DFT results

compound, symmetry, system, theory, remark, result
AlGa3N4, R3m, "C on the N site (site 4 of 4), sublattice concentration 1/16", vdW-DF-cx, "doubtful: the moment doesn't fit the electron count, so bands are partly filled on this k-mesh", net spin moment of the cell 0.650 μB; largest spin moment on one atom 0.182 μB
Pt5MoV4, P4/mmm, "Au on the Pt site (site 2 of 3), dopant: Au, 20%", vdW-DF-cx, -, density of states within about 0.4 eV of the Fermi level 0.881 states/eV per atom